Crystal & Space group & Case & Functional & Result \\
\hline
ZnCdV2O7 & C2/m & C2 order with 67% unlike pairs & PET-OMAD-S (machine-learned potential) & shear modulus (Hill average) 23.20 GPa; Young's modulus (Hill average) 64.32 GPa; highest zone-centre vibration of the computed cell 895.3 cm⁻¹; energy relative to the C2 order with 100% unlike pairs -1.694 meV/atom; Poisson's ratio (Hill average) 0.386; longitudinal speed of sound in a polycrystal 5.227 km/s \\
AlGa$_3$P$_4$ & P$\bar{4}$m2, No. 115 & - & GFN1-xTB (tight binding) & shear modulus (Hill average) 34.38 GPa; Young's modulus (Hill average) 88.56 GPa; elastic constant C11 120.7 GPa; elastic constant C12 35.40 GPa; elastic constant C13 52.98 GPa; elastic constant C33 102.3 GPa \\
AlSc$_2$N$_3$ & R3, No. 146 & - & SevenNet-l3i5 (machine-learned potential) & shear modulus (Hill average) 60.89 GPa; Young's modulus (Hill average) 161.4 GPa; elastic constant C11 247.3 GPa; elastic constant C12 163.0 GPa; elastic constant C13 119.5 GPa; elastic constant C33 159.3 GPa \\
Ca2NH & P-3m1 & on the lattice of Ca2NF & PBE & shear modulus (Hill average) 25.24 GPa; Young's modulus (Hill average) 65.02 GPa; elastic constant C11 132.9 GPa; elastic constant C12 43.12 GPa; elastic constant C13 2.76 GPa \\